{"formula": "AlTi3", "sg": "I4/mmm, tetragonal", "case": "neutral boron interstitial defect, supercell of 36 atoms, under titanium-rich conditions", "xc": "rev-vdW-DF2", "remark": "doubtful: it includes the strain energy of another functional's geometry", "formation energy E_f [eV]": -0.10}
{"formula": "Sn2Ge3Se4Te", "sg": "Cm, monoclinic", "case": "neutral tin vacancy (next to 5 Se and 1 Te), 30 atoms per supercell, pure elements as reference", "xc": "PBEsol", "formation energy E_f [eV]": 0.88}
{"formula": "Ca3Mg7Ag4", "sg": "C2/m", "case": "neutral Ca vacancy (14-fold site), 42-atom cell, from the pure elements", "xc": "MACE-MPA-0 (machine-learned potential)", "formation energy E_f [eV]": 1.76}
{"formula": "Ti2Pt9Zn", "sg": "P4/mmm", "case": "neutral Pt vacancy (site 2 of 4), 24-atom cell, from the pure elements", "xc": "r2SCAN", "formation energy E_f [eV]": 1.98}
{"formula": "TeBr4", "sg": "P-1, triclinic", "case": "neutral tellurium vacancy, supercell of 30 atoms, under bromine-rich conditions", "xc": "rVV10", "formation energy E_f [eV]": -0.78}
{"formula": "Y2PtPd5", "sg": "Pbam", "case": "neutral Pt-on-Y antisite, 32-atom cell, from the pure elements", "xc": "LDA", "remark": "doubtful: it includes the strain energy of another functional's geometry", "formation energy E_f [eV]": 4.12}
{"formula": "Zn2Hg3CdTe6", "sg": "Pm, monoclinic", "case": "neutral interstitial mercury, 24 atoms per supercell, pure elements as reference", "xc": "r2SCAN", "formation energy E_f [eV]": 1.87}
{"formula": "ordered Rb0.8K0.2I", "sg": "Immm, orthorhombic", "case": "neutral potassium on the rubidium site (site 2 of 2), 30 atoms per supercell, pure elements as reference", "xc": "WC", "remark": "doubtful: it includes the strain energy of another functional's geometry", "formation energy E_f [eV]": 0.14}
{"formula": "ordered Ta1.75Nb0.25N", "sg": "P3m1, trigonal", "case": "neutral tantalum vacancy (site 5 of 7), 48 atoms per supercell, pure elements as reference", "xc": "r2SCAN+SOC", "remark": "doubtful: it includes the strain energy of another functional's geometry", "formation energy E_f [eV]": 2.28}
{"formula": "BaOsBiO6", "sg": "P312", "case": "neutral Bi interstitial, 27-atom cell, from the pure elements", "xc": "r2SCAN", "remark": "doubtful", "formation energy E_f [eV]": 1.07}
{"formula": "Y8CTe4Se3", "sg": "R-3m, rhombohedral", "case": "neutral yttrium vacancy (13-fold site), 32 atoms per supercell, pure elements as reference", "xc": "PBEsol", "formation energy E_f [eV]": 2.04}
{"formula": "AlCuAg2", "sg": "P2/m, monoclinic", "case": "neutral aluminum vacancy, 32 atoms per supercell, pure elements as reference", "xc": "vdW-DF", "remark": "doubtful: it includes the strain energy of another functional's geometry", "formation energy E_f [eV]": 0.69}
{"formula": "ZnHf4N2", "sg": "P2_1/m, monoclinic", "case": "neutral interstitial nitrogen, 28 atoms per supercell, pure elements as reference", "xc": "r2SCAN+D3(BJ)", "formation energy E_f [eV]": -1.66}
{"formula": "Zn5CdMgO7", "sg": "R3m, rhombohedral", "case": "neutral cadmium on the zinc site (site 3 of 5), 42 atoms per supercell, pure elements as reference", "xc": "r2SCAN+D3(BJ)-ATM", "formation energy E_f [eV]": 1.08}
{"formula": "PtIr3Zr2Si4", "sg": "P-4m2, tetragonal", "case": "neutral interstitial zirconium, 30 atoms per supercell, pure elements as reference", "xc": "r2SCAN+D3(BJ)-ATM", "formation energy E_f [eV]": 4.62}
{"formula": "Rh9Nb2Sc", "sg": "P4/mmm, tetragonal", "case": "neutral nitrogen interstitial defect, 48 atoms per supercell, pure elements as reference", "xc": "r2SCAN+SOC", "remark": "doubtful: it includes the strain energy of another functional's geometry", "formation energy E_f [eV]": 0.11}
{"formula": "Ba4Mg5La", "sg": "P4/mmm", "case": "neutral Ba-on-La antisite, 40-atom cell, from the pure elements", "xc": "PET-OMat-S (machine-learned potential)", "formation energy E_f [eV]": 0.15}
{"formula": "C15 Cr2Hf", "case": "neutral hafnium vacancy, supercell of 24 atoms, under hafnium-rich conditions", "xc": "PET-OMAD-S (machine-learned potential)", "formation energy E_f [eV]": 4.25}
{"formula": "Hf2Zr5NbN8", "sg": "P2/m", "case": "neutral N vacancy (next to 2 Hf and 4 Zr), 32-atom cell, from the pure elements", "xc": "PET-OMat-S (machine-learned potential)", "formation energy E_f [eV]": 3.46}
{"formula": "ZrGe", "sg": "Cmcm", "case": "neutral C interstitial, 24-atom cell, Zr-rich", "xc": "PBEsol", "formation energy E_f [eV]": 1.98}
{"formula": "RuPtO4", "sg": "P21/c", "case": "neutral N interstitial, 24-atom cell, from the pure elements", "xc": "OFR2", "remark": "doubtful: it includes the strain energy of another functional's geometry", "formation energy E_f [eV]": 3.13}
{"formula": "ordered Zr0.5Ti1.5N", "sg": "Amm2, orthorhombic", "case": "neutral nitrogen vacancy (next to 5 Ti and 1 Zr), 24 atoms per supercell, pure elements as reference", "xc": "PBEsol", "formation energy E_f [eV]": 4.60}
{"formula": "Ga6P4AsSb", "sg": "Pm, monoclinic", "case": "neutral antimony on the phosphorus site (site 1 of 4), 24 atoms per supercell, pure elements as reference", "xc": "r2SCAN+D3(BJ)", "remark": "doubtful: it includes the strain energy of another functional's geometry", "formation energy E_f [eV]": 0.90}
{"formula": "Al2Bi2SrO7", "sg": "R32, rhombohedral", "case": "neutral oxygen vacancy (2-fold site), 48 atoms per supercell, pure elements as reference", "xc": "r2SCAN+D3(BJ)", "formation energy E_f [eV]": 6.14}
{"formula": "Zn3PtSr2Ge4", "sg": "P-4m2, tetragonal", "case": "neutral platinum on the germanium site (site 1 of 3), 30 atoms per supercell, pure elements as reference", "xc": "PBEsol", "formation energy E_f [eV]": -0.57}
{"formula": "Ru6NbTa2Ti3", "sg": "I4/mmm, tetragonal", "case": "neutral ruthenium vacancy (next to 2 Nb, 2 Ta and 4 Ti), 24 atoms per supercell, pure elements as reference", "xc": "HSE06", "remark": "doubtful: it includes the strain energy of another functional's geometry", "formation energy E_f [eV]": 1.87}
{"formula": "BiInCa2N", "sg": "P4/mmm, tetragonal", "case": "neutral nitrogen vacancy, 30 atoms per supercell, pure elements as reference", "xc": "r2SCAN", "formation energy E_f [eV]": 0.20}
{"formula": "LaBaF5", "sg": "C2/c, monoclinic", "case": "neutral fluorine vacancy (3-fold site), 28 atoms per supercell, pure elements as reference", "xc": "optB88-vdW", "remark": "doubtful: it includes the strain energy of another functional's geometry", "formation energy E_f [eV]": 6.89}
{"formula": "Sc3NbPd12", "sg": "P4/mmm", "case": "neutral Sc-on-Pd antisite (site 1 of 5), 32-atom cell, from the pure elements", "xc": "PBEsol", "formation energy E_f [eV]": 0.89}
{"formula": "Al7Ni", "sg": "Fm-3m, cubic", "case": "neutral aluminum vacancy (next to 12 Al), supercell of 64 atoms, under aluminum-rich conditions", "xc": "r2SCAN+rVV10", "formation energy E_f [eV]": 0.67}
{"formula": "Ag3BrI2", "sg": "Cm, monoclinic", "case": "neutral bromine vacancy, 30 atoms per supercell, pure elements as reference", "xc": "SevenNet-0 (machine-learned potential)", "formation energy E_f [eV]": 2.46}
{"formula": "Cu2LaF8", "sg": "I422, tetragonal", "case": "neutral copper vacancy, 33 atoms per supercell, pure elements as reference", "xc": "HSE06", "remark": "doubtful: it includes the strain energy of another functional's geometry", "formation energy E_f [eV]": 7.11}